DFT results

With HSE06@PBE, we obtain for InGaS2 (P63mc) a calculated minimum direct band gap of 1.776 eV.